Computed values

the transition state of the gas-phase protolysis GeH4 + (CH3)2NNH2 → GeH3NHN(CH3)2 + H2 (singlet path) was studied in ωB97X-D3(BJ), where its length of the breaking Ge–H bond equals 2.05 Å, its Mayer bond order (MBO) of the Ge–H bond being broken equals 0.45, its length of the breaking H–N bond equals 1.18 Å, its Mayer bond order (MBO) of the H–N bond being broken equals 0.52, its bond-forming Ge···N distance equals 2.01 Å and its Mayer bond order between the bond-forming Ge and N atoms equals 0.60.
Within PBEsol on r²SCAN geometries, an yttrium atom occupying an aluminum lattice site in AlOs (space group Pm-3m) (remark: not checked against measurements) is found to have a dissolution energy of Y with elemental bulk Y and Al as reference states of 1.95 eV.